Calculated properties

| crystal | space group | method | result |
|---|---|---|---|
| PtCuAu₆ | P4/mmm, No. 123 | r2SCAN | elastic tensor component C11 214 GPa; elastic tensor component C12 137 GPa; elastic tensor component C13 155 GPa; elastic tensor component C33 184 GPa; elastic tensor component C44 33.4 GPa; elastic tensor component C66 13.6 GPa |
| CuNiInF₆ | P3̄1c, No. 163 | r²SCAN+U | EFG V_zz (F) -8.75 ×10²¹ V/m²; η of the EFG at F 0.27 |
| K2CrU2Se6 | C2/m | r²SCAN+rVV10 | energy above hull (E_hull) 59 meV atom⁻¹; cohesion energy 4.47 eV atom⁻¹; D_calc 5.48 g/cc; energy of formation including the spin-orbit interaction -1.390 eV atom⁻¹ |
| La3NiAl5 | P-62m | r2SCAN | nearest-neighbour Ni–Al distance 2.79 Å; first-neighbor distance r(Al–Al) 2.81 Å; nearest-neighbour La–Ni distance 2.88 Å |
| BaNi5P2 | Immm | r2SCAN | formation energy -0.51 eV atom⁻¹ |
| C₁₈H₂₆CuN₄O₄ | P1̄, No. 2 | HSE06 | calculated energy band gap 3.72 eV |
| SrMnZrN₃ | P2₁/m, No. 11 | r2SCAN | mean-field estimate of the ordering temperature 1220 K; Curie–Weiss temperature -1550 K |
| C₁₀H₁₅ClN₄OSZn | P1̄, No. 2 | r²SCAN+rVV10 | average electron effective mass 30.00 m₀ |
| NbRu₂Cu | P4/mmm, No. 123 | r2SCAN | small-sphere absorption in water over the 400–700 nm range 7.1 μm²/μm³; small-sphere absorption in water over the 700–1350 nm range 3.5 μm²/μm³ |
| SrCaV(PO₄)₂ | P1̄, No. 2 | r²SCAN+U | n-type DOS effective mass 0.70 m₀; effective density of states in the conduction band at 300 K 1.5e+19 cm⁻³; spacing of the two lowest conduction bands in the spin channel of the CBM 0.27 eV; hole DOS effective mass 30 m₀; valence-band effective DOS at 300 K 4.1e+21 cm⁻³; energy separation to the next valence band of the same spin 0.00 eV |
| Ca₂IrPt₃Al₄ | P4̄m2, No. 115 | r2SCAN | formation energy -1.06 eV atom⁻¹ |
| NiPt₆Zn | P4/mmm, No. 123 | r2SCAN | D_calc 18.5 g/cc |